First-principles data

According to r2SCAN, a neutral Nb vacancy (site 5 of 6) in Nb6WC2N5 (P1) (28-atom cell, from the pure elements) has a defect formation enthalpy ΔHf of 5.11 eV.
According to BEEF-vdW, neutral rhodium on the tantalum site (RhTa) in RhRu2Ta (P4/mmm) (32-site supercell, all Δμ = 0 relative to the elemental phases) (remark: doubtful: it includes the strain energy of another functional's geometry) has a defect formation enthalpy ΔHf of 1.74 eV.
According to SevenNet-0 (machine-learned potential), neutral palladium on the zirconium site (PdZr) in PdZrSi (Pnma) (24-site supercell, all Δμ = 0 relative to the elemental phases) has a defect formation enthalpy ΔHf of 1.23 eV.
According to MACE-MPA-0 (machine-learned potential), a neutral Li vacancy in Rb2LiRhH6 (P-3m1) (60-atom cell, from the pure elements) has a defect formation enthalpy ΔHf of 2.06 eV.
According to r2SCAN+rVV10, a neutral Hg-on-Cd antisite (site 3 of 5) in Cd5Hg2ZnS8 (P1) (32-atom cell, from the pure elements) (remark: doubtful: it includes the strain energy of another functional's geometry) has a defect formation enthalpy ΔHf of 1.19 eV.
According to HSE06, neutral phosphorus on the antimony site (PSb) in In5P3Sb2 (C2) (40-site supercell, all Δμ = 0 relative to the elemental phases) (remark: doubtful: it includes the strain energy of another functional's geometry) has a defect formation enthalpy ΔHf of -0.08 eV.
According to HSE06, a neutral gallium vacancy (VGa) (site 3 of 4) in Ga8NAs7 (R3) (32-site supercell, all Δμ = 0 relative to the elemental phases) (remark: doubtful: it includes the strain energy of another functional's geometry) has a defect formation enthalpy ΔHf of 2.41 eV.
At the AM05 level, a neutral cerium vacancy (VCe) in Cr2CeCSi2 (P4/mmm) (24-site supercell, all Δμ = 0 relative to the elemental phases) (remark: doubtful: it includes the strain energy of another functional's geometry) shows a defect formation enthalpy ΔHf of 5.00 eV.
At the r2SCAN level, neutral carbon on the nitrogen site (CN) (site 2 of 3) in Mo3TaCN3 (P3m1) (32-site supercell, all Δμ = 0 relative to the elemental phases) shows a defect formation enthalpy ΔHf of 0.75 eV.
According to r2SCAN+D3(BJ)-ATM, a neutral oxygen vacancy (VO) (2-fold site) in glaserite-type Ru2NaRb3O8 (42-site supercell, all Δμ = 0 relative to the elemental phases) has a defect formation enthalpy ΔHf of 2.30 eV.
According to PET-OMat-S (machine-learned potential), a neutral W-on-Ta antisite in TaNb3W2C3 (P3m1) (36-atom cell, from the pure elements) has a defect formation enthalpy ΔHf of 0.91 eV.
At the r2SCAN level, neutral yttrium on the thallium site (YTl) (site 1 of 2) in Tl2YAcSe4 (P2/m) (32-site supercell, all Δμ = 0 relative to the elemental phases) shows a defect formation enthalpy ΔHf of -0.65 eV.
According to vdW-DF2, a neutral F vacancy in Cs2TaF2Br4 (C2/m) (36-atom cell, from the pure elements) (remark: doubtful: it includes the strain energy of another functional's geometry) has a defect formation enthalpy ΔHf of 6.08 eV.
According to HSE06, a neutral O vacancy (next to 1 Ge and 2 Hf) in Hf2SnGeO8 (C2/m) (36-atom cell, from the pure elements) (remark: doubtful: it includes the strain energy of another functional's geometry) has a defect formation enthalpy ΔHf of 5.45 eV.
According to PBEsol, a neutral molybdenum vacancy (VMo) (site 1 of 3) in MoW (Amm2) (in the molybdenum-rich limit, using a cell of 36 atoms) (remark: doubtful) has a defect formation enthalpy ΔHf of 3.39 eV.
At the HSE06 level, a neutral Au-on-Ir antisite in ScIrAu2 (P4/mmm) (32-atom cell, from the pure elements) (remark: doubtful: it includes the strain energy of another functional's geometry) shows a defect formation enthalpy ΔHf of 0.56 eV.
According to BEEF-vdW, a neutral native gallium interstitial (Ga_i) in Ga3In5Ba2 (P-4m2) (30-site supercell, all Δμ = 0 relative to the elemental phases) (remark: doubtful: it includes the strain energy of another functional's geometry) has a defect formation enthalpy ΔHf of 1.89 eV.
According to AM05, neutral scandium on the indium site (ScIn) in Al6InScN8 (P3m1) (64-site supercell, all Δμ = 0 relative to the elemental phases) (remark: doubtful: it includes the strain energy of another functional's geometry) has a defect formation enthalpy ΔHf of -4.00 eV.
At the r2SCAN+SOC level, a neutral native indium interstitial (In_i) in InY3La12 (P4/mmm) (32-site supercell, all Δμ = 0 relative to the elemental phases) (remark: doubtful: it includes the strain energy of another functional's geometry) shows a defect formation enthalpy ΔHf of -0.09 eV.
At the HSE06 level, a neutral native lanthanum interstitial (La_i) in Zn4Pt2La3 (C2/m) (27-site supercell, all Δμ = 0 relative to the elemental phases) (remark: doubtful: it includes the strain energy of another functional's geometry) shows a defect formation enthalpy ΔHf of 1.70 eV.
At the PBEsol level, neutral hydrogen in an interstitial position (H_i) in PdNb3 (Pm-3n) (in the niobium-rich limit, using a cell of 32 atoms) shows a defect formation enthalpy ΔHf of -0.21 eV.
According to r2SCAN+SOC, a neutral native scandium interstitial (Sc_i) in Pd5ScSi (P4/mmm) (28-site supercell, all Δμ = 0 relative to the elemental phases) (remark: doubtful: it includes the strain energy of another functional's geometry) has a defect formation enthalpy ΔHf of -0.57 eV.
At the PET-OMat-S (machine-learned potential) level, a neutral antimony vacancy (VSb) (site 3 of 3) in AlGa6Sb7 (R3) (28-site supercell, all Δμ = 0 relative to the elemental phases) shows a defect formation enthalpy ΔHf of 2.80 eV.
At the PET-OMat-S (machine-learned potential) level, a neutral phosphorus vacancy (VP) in PtK4P2 (R-3m) (28-site supercell, all Δμ = 0 relative to the elemental phases) shows a defect formation enthalpy ΔHf of 1.85 eV.
According to r2SCAN, a neutral Mo-on-Nb antisite (next to 4 Mo and 4 Nb) in Nb2VMo (F-43m) (32-atom cell, from the pure elements) has a defect formation enthalpy ΔHf of -0.29 eV.
At the HSE06 level, neutral platinum on the copper site (PtCu) in Cu2Pt7Ba3 (R-3m) (36-site supercell, all Δμ = 0 relative to the elemental phases) (remark: doubtful: it includes the strain energy of another functional's geometry) shows a defect formation enthalpy ΔHf of 0.10 eV.
According to HSE06, a neutral gallium vacancy (VGa) (12-fold site) in Ga11PdCa (P-1) (26-site supercell, all Δμ = 0 relative to the elemental phases) (remark: doubtful: it includes the strain energy of another functional's geometry) has a defect formation enthalpy ΔHf of -0.02 eV.
According to r2SCAN+rVV10, neutral oxygen in an interstitial position (O_i) in Sc2GeSb2Te7 (P-3m1) (36-site supercell, all Δμ = 0 relative to the elemental phases) has a defect formation enthalpy ΔHf of -2.88 eV.
At the PBEsol level, neutral fluorine in an interstitial position (F_i) in GeSi7C7Sn (Pmm2) (32-site supercell, all Δμ = 0 relative to the elemental phases) (remark: doubtful) shows a defect formation enthalpy ΔHf of -0.94 eV.
According to PET-OMat-S (machine-learned potential), a neutral native selenium interstitial (Se_i) in MnCuSrSe3 (Cmcm) (36-site supercell, all Δμ = 0 relative to the elemental phases) has a defect formation enthalpy ΔHf of 1.08 eV.
According to PBEsol, a neutral tantalum vacancy (VTa) (6-fold site) in KTO (C2/c) (40-site supercell, all Δμ = 0 relative to the elemental phases) has a defect formation enthalpy ΔHf of 12.09 eV.
According to PBEsol, a neutral ruthenium vacancy (VRu) in Pd2Rh5Ru (I4/mmm) (32-site supercell, all Δμ = 0 relative to the elemental phases) has a defect formation enthalpy ΔHf of 2.00 eV.